First-principles data

formula  system  theory  remark  result
CH2C(O)CHC(O)O* → CHC(O)CHC(O)O* + H* on Rh(100)  -  harmonic transition-state theory on r2SCAN+rVV10//rev-vdW-DF2  the same calculation in rev-vdW-DF2 missed its lab check on barriers  log10 of the forward rate constant in s⁻¹ at 200 °C 5.7; log10 of the forward rate constant in s⁻¹ at 300 °C 7.1; log10 of the forward rate constant in s⁻¹ at 400 °C 8.0; 300 °C reverse rate constant per site at unit coverages, log10(k/s⁻¹) 7.8
the reaction H2* → 2 H* on Ru(10-15) precovered with 1.8 dmpd per nm²  1.69 nm² cell, dmpd: 2,4-dimethylpentadienyl  harmonic transition-state theory on rev-vdW-DF2  this method missed its lab check on clean surfaces' barriers; an adsorbed state may be short-lived; it may split as it lands  log10 of the forward rate constant in s⁻¹ at 200 °C 13.0; log10 of the forward rate constant in s⁻¹ at 300 °C 13.1; log10 of the forward rate constant in s⁻¹ at 400 °C 13.0
Al(CH3CH(CH2)CH3)Cl(ads) → AlCl(ads) + CH3CH(CH2)CH3(ads) on D0₂₃ ZrAl3(110) (Al-terminated)  -  harmonic transition-state theory on RPBE//rev-vdW-DF2  -  log10 of the forward rate constant in s⁻¹ at 200 °C 5.7; log10 of the forward rate constant in s⁻¹ at 300 °C 6.9; log10 of the forward rate constant in s⁻¹ at 400 °C 7.7; 300 °C reverse rate constant per site at unit coverages, log10(k/s⁻¹) 9.0
splitting of adsorbed CN into C and N adatoms on Co/Si-terminated CoSi2(110)  -  harmonic transition-state theory on rev-vdW-DF2  this method missed its lab check on barriers  log10 of the forward rate constant in s⁻¹ at 200 °C -1.3; log10 of the forward rate constant in s⁻¹ at 300 °C 1.1; log10 of the forward rate constant in s⁻¹ at 400 °C 2.8; 300 °C reverse rate constant per site at unit coverages, log10(k/s⁻¹) 4.2
H2O2* dissociation to OOH* and H* on the Ir(111) surface at a Cp precoverage of 1.9 nm⁻²  periodic surface cell of 1.61 square nanometres  harmonic transition-state theory on rev-vdW-DF2  this method missed its lab check on clean surfaces' barriers; the layer has a lower arrangement that the search missed  log10 of the forward rate constant in s⁻¹ at 200 °C 9.8; log10 of the forward rate constant in s⁻¹ at 300 °C 10.3; log10 of the forward rate constant in s⁻¹ at 400 °C 10.6
reaction MoCp(CO)2(NO)* → Mo(cyclo[CCHCHCHCH])(CO)2(NO)* + H* on Mo(110) precovered with 6.8 O per nm²  periodic surface cell of 1.75 square nanometres  harmonic transition-state theory on r2SCAN+rVV10//rev-vdW-DF2  the same calculation in rev-vdW-DF2 missed its lab check on clean surfaces' barriers; an adsorbed state may be short-lived; the barrier may be too high, as the path starts above the reactants' lowest state; may be too fast, as any rise to the separated fragments isn't counted  log10 of the forward rate constant in s⁻¹ at 200 °C -5.5; log10 of the forward rate constant in s⁻¹ at 300 °C -2.1; log10 of the forward rate constant in s⁻¹ at 400 °C 0.2
dissociation of adsorbed RhCl(CO)2 into adsorbed Rh(CO)2 and Cl on C2H5-precovered Al/Rh-terminated RhAl(110) (4.0 C2H5/nm²)  periodic surface cell of 1.01 square nanometres  harmonic transition-state theory on optB88-vdW//rev-vdW-DF2  the same calculation in rev-vdW-DF2 missed its lab check on clean surfaces' barriers; may be too fast, as any rise to the separated fragments isn't counted  log10 of the forward rate constant in s⁻¹ at 200 °C 12.5; log10 of the forward rate constant in s⁻¹ at 300 °C 12.5; log10 of the forward rate constant in s⁻¹ at 400 °C 12.6; log10 of the reactive sticking coefficient at 300 °C, neglecting site blocking by the layer 0.0
dissociation of adsorbed AlH(CH3)2 into adsorbed AlH(CH3) and CH3 on mixed Al/Ir-terminated IrAl(110) precovered with 3.9 aluminum atoms per nm²  periodic surface cell of 1.02 square nanometres  harmonic transition-state theory on r2SCAN+rVV10//rev-vdW-DF2  the same calculation in rev-vdW-DF2 missed its lab check on clean surfaces' barriers; it may split as it lands; the saddle is mainly another motion than the bond's breaking  log10 of the forward rate constant in s⁻¹ at 200 °C 6.6; log10 of the forward rate constant in s⁻¹ at 300 °C 7.6; log10 of the forward rate constant in s⁻¹ at 400 °C 8.3
ligand-loss step in which adsorbed Cu(CH3C(O)CHC(CH2)O) sheds its CH3C(O)CHC(CH2)O ligand, which stays adsorbed, leaving Cu*, on η2-CuAl(001) terminated by both Al and Cu (axes b < c < a)  -  harmonic transition-state theory on rev-vdW-DF2  this method missed its lab check on barriers  log10 of the forward rate constant in s⁻¹ at 200 °C 6.0; log10 of the forward rate constant in s⁻¹ at 300 °C 7.2; log10 of the forward rate constant in s⁻¹ at 400 °C 8.1; 300 °C reverse rate constant per site at unit coverages, log10(k/s⁻¹) 6.1
reaction Al(dmap)I2* → AlI2* + dmap* on Al/Cu-terminated θ-CuAl2(101)  dmap: 1-dimethylamino-2-propoxide  harmonic transition-state theory on r2SCAN+rVV10//rev-vdW-DF2  the same calculation in rev-vdW-DF2 missed its lab check on barriers; an earlier saddle may be higher  log10 of the forward rate constant in s⁻¹ at 200 °C 2.2; log10 of the forward rate constant in s⁻¹ at 300 °C 4.2; log10 of the forward rate constant in s⁻¹ at 400 °C 5.6; 300 °C reverse rate constant per site at unit coverages, log10(k/s⁻¹) 5.5; log10 γ at 300 °C, γ = reaction probability per gas-surface collision -0.2
reaction Hf(NH)Br3* + H* → Hf(NH)Br2* + HBr* on the Hf/N-terminated HfN(100) surface  -  harmonic transition-state theory on RPBE//rev-vdW-DF2  close to its periodic image, so may depend on the cell's size; freeing the products takes more than this barrier; the path's real top is probably higher; probably too high; only an estimate, as no saddle converged; a reactant or product has no intact minimum  lg(kf/s⁻¹) at 200 °C, site-normalised, unit coverages -17.1; lg(kf/s⁻¹) at 300 °C, site-normalised, unit coverages -11.6; lg(kf/s⁻¹) at 400 °C, site-normalised, unit coverages -7.6
the reaction CH3CH2CHC* → CH3CHCHC* + H* on Mo/Si-terminated tetragonal MoSi2(110)  -  harmonic transition-state theory on optB88-vdW//rev-vdW-DF2  the same calculation in rev-vdW-DF2 missed its lab check on barriers  log10 of the forward rate constant in s⁻¹ at 200 °C 6.0; log10 of the forward rate constant in s⁻¹ at 300 °C 7.1; log10 of the forward rate constant in s⁻¹ at 400 °C 7.9; 300 °C reverse rate constant per site at unit coverages, log10(k/s⁻¹) 6.4
decomposition of Si2Cl6* into SiCl2SiCl3* and Cl* over Ni/Si-terminated NiSi(010) (lattice constants ordered b < a < c)  -  harmonic transition-state theory on rev-vdW-DF2  this method missed its lab check on barriers; DFT didn't follow the whole path  log10 of the forward rate constant in s⁻¹ at 200 °C 9.5; log10 of the forward rate constant in s⁻¹ at 300 °C 9.9; log10 of the forward rate constant in s⁻¹ at 400 °C 10.3; 300 °C reverse rate constant per site at unit coverages, log10(k/s⁻¹) -2.7; log10 γ at 300 °C, γ = reaction probability per gas-surface collision -2.7
the reaction CHNH2* → CHNH* + H* on Al-terminated NiAl(100)  -  harmonic transition-state theory on rev-vdW-DF2  this method missed its lab check on barriers  log10 of the forward rate constant in s⁻¹ at 200 °C 5.9; log10 of the forward rate constant in s⁻¹ at 300 °C 7.2; log10 of the forward rate constant in s⁻¹ at 400 °C 8.1; 300 °C reverse rate constant per site at unit coverages, log10(k/s⁻¹) -2.4
reaction ZrCp2Cl2* → Zr(cyclo[CCHCHCHCH])CpCl2* + H* on Si-terminated ZrSi2(021) (axes c < a < b)  -  harmonic transition-state theory on rev-vdW-DF2  this method missed its lab check on barriers; the barrier may be far too high, as the path may not begin at the reactant's lowest pose  log10 of the forward rate constant in s⁻¹ at 200 °C 2.4; log10 of the forward rate constant in s⁻¹ at 300 °C 4.2; log10 of the forward rate constant in s⁻¹ at 400 °C 5.4; 300 °C reverse rate constant per site at unit coverages, log10(k/s⁻¹) -4.7; log10 γ at 300 °C, γ = reaction probability per gas-surface collision -4.8
SiH4* → SiH3* + H* on Ru/Si-terminated RuSi(110) (CsCl-type) with 8.2 Cl per nm² already adsorbed  periodic surface cell of 0.97 square nanometres  harmonic transition-state theory on RPBE//rev-vdW-DF2  the surface itself rearranges; the layer has a lower arrangement that the search missed; the layer rearranges into a higher form than its reference, and a lower one may exist; the search may have missed a lower arrangement of the layer; the reactant is unbound in this method, so this means little  log10 of the forward rate constant in s⁻¹ at 200 °C 9.0; log10 of the forward rate constant in s⁻¹ at 300 °C 9.7; log10 of the forward rate constant in s⁻¹ at 400 °C 10.2
reaction H2O* + O* → 2 OH* on Si-terminated TaSi2(10-12) precovered with 11.8 O per nm²  periodic surface cell of 1.53 square nanometres  harmonic transition-state theory on RPBE//rev-vdW-DF2  the surface itself rearranges; the layer rearranges into a lower form than its reference; the layer has a lower arrangement that the search missed; the barrier may be too low, as DFT didn't follow the whole path  lg(kf/s⁻¹) at 200 °C, site-normalised, unit coverages 5.5; lg(kf/s⁻¹) at 300 °C, site-normalised, unit coverages 6.7; lg(kf/s⁻¹) at 400 °C, site-normalised, unit coverages 7.6; 300 °C reverse rate constant per site at unit coverages, log10(k/s⁻¹) -8.4
reaction NiCp(NO)* → Ni(Cp)* + NO* on Ni-terminated δ-Ni2Si(100) (axes b < a < c) precovered with 3.8 Cl per nm²  periodic surface cell of 1.05 square nanometres  harmonic transition-state theory on optB88-vdW//rev-vdW-DF2  the same calculation in rev-vdW-DF2 missed its lab check on clean surfaces' barriers; the layer rearranges into a higher form than its reference, and a lower one may exist; an adsorbate's ring lies on the surface, and has nearly left its metal; may be too fast, as any rise to the separated fragments isn't counted  log10 of the forward rate constant in s⁻¹ at 200 °C 7.5; log10 of the forward rate constant in s⁻¹ at 300 °C 8.6; log10 of the forward rate constant in s⁻¹ at 400 °C 9.3
the reaction AlF3* → AlF2* + F* on Al-terminated Al3Ta(110) precovered with 8.6 C per nm²  1.4 nm² cell  harmonic transition-state theory on r2SCAN+rVV10//rev-vdW-DF2  the same calculation in rev-vdW-DF2 missed its lab check on clean surfaces' barriers; the surface itself rearranges; the layer rearranges into a lower form than its reference; the layer has a lower arrangement that the search missed; counts from the reactant's rearranged layer; the top may be too high, as its layer is in a higher form than the reactant's; may include a further rebuilding of the surface  log10 of the forward rate constant in s⁻¹ at 200 °C 9.3; log10 of the forward rate constant in s⁻¹ at 300 °C 10.0; log10 of the forward rate constant in s⁻¹ at 400 °C 10.6
the reaction AlH2I* → AlH2* + I* on Al-terminated Ni2Al3(10-11)  -  harmonic transition-state theory on r2SCAN+rVV10//rev-vdW-DF2  the same calculation in rev-vdW-DF2 missed its lab check on barriers  log10 of the forward rate constant in s⁻¹ at 200 °C 11.0; log10 of the forward rate constant in s⁻¹ at 300 °C 11.3; log10 of the forward rate constant in s⁻¹ at 400 °C 11.5; 300 °C reverse rate constant per site at unit coverages, log10(k/s⁻¹) 9.0; log10 γ at 300 °C, γ = reaction probability per gas-surface collision 0.0
the reaction Si3H8* → SiH3SiH2SiH2* + H* on Si-terminated PtSi(011) (axes b < a < c) precovered with 6.3 Cl per nm²  1.58 nm² cell  harmonic transition-state theory on optB88-vdW//rev-vdW-DF2  the same calculation in rev-vdW-DF2 missed its lab check on clean surfaces' barriers; the surface itself rearranges  log10 of the forward rate constant in s⁻¹ at 200 °C 1.2; log10 of the forward rate constant in s⁻¹ at 300 °C 2.8; log10 of the forward rate constant in s⁻¹ at 400 °C 3.9; 300 °C reverse rate constant per site at unit coverages, log10(k/s⁻¹) 8.1; log10 of the reactive sticking coefficient at 300 °C, neglecting site blocking by the layer -9.5
dissociation of adsorbed SiH2I2 into adsorbed SiH2I and I on the Cl-covered, Si-terminated NiSi2(111) surface (8.7 Cl nm⁻²)  periodic surface cell of 1.15 square nanometres  harmonic transition-state theory on rev-vdW-DF2  this method missed its lab check on clean surfaces' barriers; the surface itself rearranges; the barrier may be too high, as the path starts above the reactants' lowest state; the layer rearranges into a higher form than its reference, and a lower one may exist  log10 of the forward rate constant in s⁻¹ at 200 °C -14.0; log10 of the forward rate constant in s⁻¹ at 300 °C -9.6; log10 of the forward rate constant in s⁻¹ at 400 °C -6.4
decomposition of adsorbed SiHN(CH3)2 to adsorbed N(CH3)2 and adsorbed SiH on Si/Ti-terminated Ti5Si3(0001)  -  harmonic transition-state theory on RPBE//rev-vdW-DF2  the program warned about an electronic state  log10 of the forward rate constant in s⁻¹ at 200 °C 3.6; log10 of the forward rate constant in s⁻¹ at 300 °C 5.4; log10 of the forward rate constant in s⁻¹ at 400 °C 6.6; 300 °C reverse rate constant per site at unit coverages, log10(k/s⁻¹) 7.1
breakup of surface-bound SiBr2 into an adsorbed SiBr fragment and one bromine adatom on the scandium/silicon-terminated (010) face of ScSi (c the shortest axis, b the longest)  -  harmonic transition-state theory on optB88-vdW//rev-vdW-DF2  the same calculation in rev-vdW-DF2 missed its lab check on barriers; no saddle was found on the path  log10 of the forward rate constant in s⁻¹ at 200 °C 13.0; log10 of the forward rate constant in s⁻¹ at 300 °C 13.1; log10 of the forward rate constant in s⁻¹ at 400 °C 13.1; log10 γ at 300 °C, γ = reaction probability per gas-surface collision 0.0
dissociation of adsorbed NbBr5 into adsorbed NbBr4 and Br on the Cl-covered, Si-terminated NbSi2(10-12) surface (7.8 Cl nm⁻²)  periodic surface cell of 1.53 square nanometres  harmonic transition-state theory on optB88-vdW//rev-vdW-DF2  the same calculation in rev-vdW-DF2 missed its lab check on clean surfaces' barriers; the surface itself rearranges; an adsorbed state may be short-lived; the layer has a lower arrangement that the search missed; the layer rearranges into a higher form than its reference, and a lower one may exist; may be too fast, as any rise to the separated fragments isn't counted  log10 of the forward rate constant in s⁻¹ at 200 °C 6.4; log10 of the forward rate constant in s⁻¹ at 300 °C 7.5; log10 of the forward rate constant in s⁻¹ at 400 °C 8.3
the reaction W(CH3)* → W* + CH3* on Si-terminated tetragonal WSi2(112) precovered with 14.5 Si per nm²  1.24 nm² cell  harmonic transition-state theory on rev-vdW-DF2  this method missed its lab check on clean surfaces' barriers; the surface itself rearranges; the search may have missed a lower arrangement of the layer  log10 of the forward rate constant in s⁻¹ at 200 °C 5.6; log10 of the forward rate constant in s⁻¹ at 300 °C 6.8; log10 of the forward rate constant in s⁻¹ at 400 °C 7.6
reaction SiH4* + Cl* → SiH3* + HCl* on Si-terminated Mo3Si(110) precovered with 8.9 Cl per nm²  periodic surface cell of 1.35 square nanometres  harmonic transition-state theory on r2SCAN+rVV10//rev-vdW-DF2  the same calculation in rev-vdW-DF2 missed its lab check on clean surfaces' barriers; the layer rearranges into a higher form than its reference, and a lower one may exist  lg(kf/s⁻¹) at 200 °C, site-normalised, unit coverages -12.6; lg(kf/s⁻¹) at 300 °C, site-normalised, unit coverages -8.6; lg(kf/s⁻¹) at 400 °C, site-normalised, unit coverages -5.8; 300 °C reverse rate constant per site at unit coverages, log10(k/s⁻¹) -3.9